DFT results

compound & space group & functional & r2SCAN band gap without spin-orbit coupling [eV] \\
\hline
Cs4Hg2PbSn & Amm2 & r²SCAN & 0.57 \\